We ran HSE06 on r2SCAN geometries on an O atom (bonded to 2 In and 1 Zn at 2.03 to 2.13 Å) in InGaZnO4 (amorphous, low density, 4.75 g/cm³) (pristine, quenched model 5) (remark: such values missed their lab check; a learned potential made the glass) and found that its C_Q (e²qQ/h) of ¹⁷O is 4.22 MHz. We ran HSE06 on r2SCAN geometries on an O atom (bonded to 1 In, 2 Ga and 1 Zn at 1.91 to 2.62 Å) in amorphous oxide with a metal composition of In:Ga:Zn = 2:1:1 (pristine, quenched model 6) (remark: such values missed their lab check; a learned potential made the glass) and found that its C_Q (e²qQ/h) of ¹⁷O is 2.94 MHz.